reaction TaNI* → TaN* + I* on N-terminated ε-TaN(10-11) by harmonic transition-state theory on RPBE//rev-vdW-DF2 => log10 of the forward rate constant in s⁻¹ at 200 °C 8.5, log10 of the forward rate constant in s⁻¹ at 300 °C 9.2, log10 of the forward rate constant in s⁻¹ at 400 °C 9.7, log10 of the backward rate constant in site⁻¹ s⁻¹ at 300 °C and unit coverages 10.2
NH$_3$(ads) → NH$_2$(ads) + H(ads) on tetragonal MoSi$_2$(110) (Mo/Si termination) by harmonic transition-state theory on optB88-vdW//rev-vdW-DF2 (remark: the same calculation in rev-vdW-DF2 missed its lab check on barriers) => log10 of the forward rate constant in s⁻¹ at 200 °C -1.9, log10 of the forward rate constant in s⁻¹ at 300 °C 0.7, log10 of the forward rate constant in s⁻¹ at 400 °C 2.5, log10 of the backward rate constant in site⁻¹ s⁻¹ at 300 °C and unit coverages 0.7, log10 of the reactive sticking probability at 300 °C -5.0
reaction Hf(HI)N* → HfN* + HI* on Hf/N-terminated HfN(100) by harmonic transition-state theory on RPBE//rev-vdW-DF2 (remark: the program warned about an electronic state; freeing the products takes more than this barrier; the saddle is mainly another motion than the bond's breaking; a reactant or product has no intact minimum) => log10 of the forward rate constant in s⁻¹ at 200 °C 9.5, log10 of the forward rate constant in s⁻¹ at 300 °C 10.0, log10 of the forward rate constant in s⁻¹ at 400 °C 10.3
reaction Si2H6* → 2 SiH3* on Ni-terminated δ-Ni2Si(100) (axes b < a < c) by harmonic transition-state theory on r2SCAN+rVV10//rev-vdW-DF2 (remark: the same calculation in rev-vdW-DF2 missed its lab check on barriers; an earlier saddle may be higher; it probably has a faster way to split) => log10 of the forward rate constant in s⁻¹ at 200 °C 2.9, log10 of the forward rate constant in s⁻¹ at 300 °C 4.8, log10 of the forward rate constant in s⁻¹ at 400 °C 6.2, log10 of the backward rate constant in site⁻¹ s⁻¹ at 300 °C and unit coverages -3.7, log10 of the reactive sticking probability at 300 °C 0.0
decomposition of surface-bound CH$_2$C(O)CHC(CH)O to surface-bound CH$_2$C(O)CHC(C)O and hydrogen adatom on Mo(111) by harmonic transition-state theory on rev-vdW-DF2 (remark: this method missed its lab check on barriers) => log10 of the forward rate constant in s⁻¹ at 200 °C 11.2, log10 of the forward rate constant in s⁻¹ at 300 °C 11.5, log10 of the forward rate constant in s⁻¹ at 400 °C 11.7, log10 of the backward rate constant in site⁻¹ s⁻¹ at 300 °C and unit coverages 3.7
decomposition of surface-bound AlH(CH$_3$)$_2$ to surface-bound AlH(CH$_3$) and CH$_3$ on aluminum-terminated RuAl(100) by harmonic transition-state theory on r2SCAN+rVV10//rev-vdW-DF2 (remark: the same calculation in rev-vdW-DF2 missed its lab check on barriers; the saddle has no imaginary mode on a rigid slab) => log10 of the forward rate constant in s⁻¹ at 200 °C 4.0, log10 of the forward rate constant in s⁻¹ at 300 °C 5.4, log10 of the forward rate constant in s⁻¹ at 400 °C 6.5, log10 of the backward rate constant in site⁻¹ s⁻¹ at 300 °C and unit coverages 10.5, log10 of the reactive sticking probability at 300 °C 0.0
the reaction SiHCl* → SiH* + Cl* on Si-terminated IrSi(011) (axes b < a < c) by harmonic transition-state theory on rev-vdW-DF2 (remark: this method missed its lab check on barriers; no saddle, as the path falls straight to the products) => log10 of the forward rate constant in s⁻¹ at 200 °C 9.7, log10 of the forward rate constant in s⁻¹ at 300 °C 10.2, log10 of the forward rate constant in s⁻¹ at 400 °C 10.6, log10 of the backward rate constant in site⁻¹ s⁻¹ at 300 °C and unit coverages 10.0
the reaction AlH(CH3)2Cl* → AlH(CH3)Cl* + CH3* on Al-terminated Al3Ta(110) by harmonic transition-state theory on optB88-vdW//rev-vdW-DF2 (remark: the same calculation in rev-vdW-DF2 missed its lab check on barriers) => log10 of the forward rate constant in s⁻¹ at 200 °C 3.4, log10 of the forward rate constant in s⁻¹ at 300 °C 4.8, log10 of the forward rate constant in s⁻¹ at 400 °C 5.7, log10 of the backward rate constant in site⁻¹ s⁻¹ at 300 °C and unit coverages 2.6